r²SCAN run on Ti2Mo3Si3 in Ibam finished: 450 nm reflectance = 50 %, 550 nm reflectance = 54 %, 633 nm reflectance = 58 %, 650 nm reflectance = 59 %